First-principles data

BiSb₃S₃Te₃, Ge-on-Bi substitution (Ge(Bi)) in a sheet, on 1 of 4 sublattice sites; DFT (LDA); work function φ 5.34 eV
PtNi2Cu3 in R-3m, (0001) surface, 18.8 Å film; r²SCAN+rVV10; work function φ 5.10 eV
CrRh₈, (100)-oriented film, ~8 Å slab cut parallel to {110} of the cubic parent structure, with Ir occupying the outermost Rh sites; DFT (LDA); work function φ 4.85 eV
Sc₂N(11-20) in R-3m, film 9.6 angstroms in thickness; DFT-PBEsol; work function φ 3.12 eV
NbIr₄Al₅(1 1 0) in P4/mmm, film 4.2 angstroms in thickness; DFT-PBEsol; work function φ 4.85 eV
SrAuBi(11-20) in P-6m2, film 14.3 angstroms in thickness; hybrid DFT (HSE06); work function φ 3.42 eV
Ni₅Si(10-10) in P-62m, film 11.0 angstroms in thickness; DFT-PBEsol; work function φ 4.74 eV
Ti₂HfMoC₄(0 1 0) in C2/m, film 4.6 angstroms in thickness; DFT-PBEsol; work function φ 4.01 eV
AlB₂P₂As(1 0 0) in I-4m2, film 8.6 angstroms in thickness; DFT-PBEsol; work function φ 4.95 eV
HfPdSi(10-10) in P-62m, film 7.6 angstroms in thickness; DFT (r2SCAN); work function φ 4.14 eV
GaAlAsSb(0 1 0) in Cm, film 13.3 angstroms in thickness; HSE03; work function φ 4.52 eV
Pd₇Ni₅, (100)-oriented film, ~11 Å thick, outermost Ni replaced by Au; DFT-PBEsol; work function φ 5.23 eV
HfIrAl₂(0 1 0) in Cmcm, film 14.3 angstroms in thickness; r²SCAN+SOC; work function φ 3.64 eV
Zr₂PdH₂(1 0 0) in I4/mmm, film 6.3 angstroms in thickness; DFT (r2SCAN); work function φ 3.95 eV
CaCu₂Al₂(1 0 0) in P4/nmm, film 4.1 angstroms in thickness; AM05; work function φ 3.21 eV
Zr4WZn3 in P4/mmm, (110) surface, 7.1 Å film; hybrid DFT (HSE06); work function φ 4.23 eV
YNiZn₃(0 1 0) in P2₁/m, film 6.0 angstroms in thickness; DFT (LDA); work function φ 3.89 eV
La₂NiGaSi₂(0 1 0) in Imm2, film 8.4 angstroms in thickness; rMS-RPBEl; work function φ 2.99 eV
Sc₂PdCu₂(1 0 1) in I4/mmm, film 9.6 angstroms in thickness; DFT (LDA); work function φ 3.54 eV
Ba₇Sr₄Ca(10-10) in P-3m1, film 11.7 angstroms in thickness; DFT (LDA); work function φ 0.88 eV
Sc₄ZnC₂Bi(11-20) in P-6m2, film 8.4 angstroms in thickness; TASK; work function φ 2.09 eV
Sr4Sb2N, (100) film, about 10 Å thick (on the ordered crystal's own axes); AM05 (remark: doubtful); work function φ 2.85 eV
Zr₃Pt₃ZnAl₂(0 1 0) in Amm2, film 12.2 angstroms in thickness; DFT-PBEsol; work function φ 4.07 eV
YNiGe₂(1 0 0) in Cmcm, film 4.0 angstroms in thickness; DFT (r2SCAN); work function φ 4.03 eV